formula, method, remark, shortest Cu-Cu distance [Å]
Σ25 (710)[001] symmetric tilt grain boundary in fcc Cu, r2SCAN, a lower structure may exist, 2.32